Simulation summary

formula  symmetry  functional  result
ZrPd7Sn2  I4/mmm  r2SCAN meta-GGA  imaginary part of the interband dielectric function at 3 eV 13; imaginary part of the interband dielectric function at 5 eV 7.1
CeMg2P2  P-3m1  r2SCAN meta-GGA  imaginary part of the interband dielectric function at 0.5 eV 28; imaginary part of the interband dielectric function at 0.75 eV 16; imaginary part of the interband dielectric function at 1 eV 7.0; imaginary part of the interband dielectric function at 1.25 eV 5.2; imaginary part of the interband dielectric function at 1.5 eV 5.2; imaginary part of the interband dielectric function at 2 eV 2.2
Y5RuPd2  Pbam  r2SCAN meta-GGA  imaginary part of the interband dielectric function at 3 eV 14; imaginary part of the interband dielectric function at 5 eV 6.1
Pd6Ag5Au  Cmmm  r2SCAN meta-GGA  imaginary part of the interband dielectric function at 3 eV 10; imaginary part of the interband dielectric function at 5 eV 4.6
Ba2Au5Ga4  Fmmm  r2SCAN meta-GGA  imaginary part of the interband dielectric function at 0.5 eV 78; imaginary part of the interband dielectric function at 0.75 eV 47; imaginary part of the interband dielectric function at 1 eV 32; imaginary part of the interband dielectric function at 1.25 eV 25; imaginary part of the interband dielectric function at 1.5 eV 19; imaginary part of the interband dielectric function at 2 eV 15
Sr2Pd4GaAs3  P-4m2  r2SCAN meta-GGA  imaginary part of the interband dielectric function at 3 eV 4.4; imaginary part of the interband dielectric function at 5 eV 6.3
La2ZnGa10  I4/mmm  r2SCAN meta-GGA  imaginary part of the interband dielectric function at 0.5 eV 81; imaginary part of the interband dielectric function at 0.75 eV 51; imaginary part of the interband dielectric function at 1 eV 42; imaginary part of the interband dielectric function at 1.25 eV 39; imaginary part of the interband dielectric function at 1.5 eV 38; imaginary part of the interband dielectric function at 2 eV 28
SrCu4P2  P42/mnm  r2SCAN meta-GGA  imaginary part of the interband dielectric function at 0.5 eV 9.8; imaginary part of the interband dielectric function at 0.75 eV 10; imaginary part of the interband dielectric function at 1 eV 21; imaginary part of the interband dielectric function at 1.25 eV 17; imaginary part of the interband dielectric function at 1.5 eV 13; imaginary part of the interband dielectric function at 2 eV 18
BaPd2Ga5  Immm  r2SCAN meta-GGA  imaginary part of the interband dielectric function at 3 eV 9.0; imaginary part of the interband dielectric function at 5 eV 6.5
Pd2Pt3Zn2  C2/m  r2SCAN meta-GGA  imaginary part of the interband dielectric function at 3 eV 11; imaginary part of the interband dielectric function at 5 eV 5.5
Ca2MgAg4Al3  P-4m2  r2SCAN meta-GGA  imaginary part of the interband dielectric function at 0.5 eV 77; imaginary part of the interband dielectric function at 0.75 eV 36; imaginary part of the interband dielectric function at 1 eV 21; imaginary part of the interband dielectric function at 1.25 eV 25; imaginary part of the interband dielectric function at 1.5 eV 16; imaginary part of the interband dielectric function at 2 eV 9.2
ZrPd5  Cmmm  r2SCAN meta-GGA  imaginary part of the interband dielectric function at 0.5 eV 38; imaginary part of the interband dielectric function at 0.75 eV 37; imaginary part of the interband dielectric function at 1 eV 39; imaginary part of the interband dielectric function at 1.25 eV 30; imaginary part of the interband dielectric function at 1.5 eV 25; imaginary part of the interband dielectric function at 2 eV 26
Mg2TiIr3  Cmmm  r2SCAN meta-GGA  imaginary part of the interband dielectric function at 3 eV 19; imaginary part of the interband dielectric function at 5 eV 9.8
YbPtAl  Pnma  r2SCAN meta-GGA  imaginary part of the interband dielectric function at 0.5 eV 77; imaginary part of the interband dielectric function at 0.75 eV 71; imaginary part of the interband dielectric function at 1 eV 44; imaginary part of the interband dielectric function at 1.25 eV 29; imaginary part of the interband dielectric function at 1.5 eV 23; imaginary part of the interband dielectric function at 2 eV 14
Mg2Cu2Al  Immm  r2SCAN meta-GGA  imaginary part of the interband dielectric function at 3 eV 9.8; imaginary part of the interband dielectric function at 5 eV 3.5
Ca4Zn3Si  Pmm2  r2SCAN meta-GGA  imaginary part of the interband dielectric function at 0.5 eV 76; imaginary part of the interband dielectric function at 0.75 eV 33; imaginary part of the interband dielectric function at 1 eV 24; imaginary part of the interband dielectric function at 1.25 eV 19; imaginary part of the interband dielectric function at 1.5 eV 19; imaginary part of the interband dielectric function at 2 eV 8.2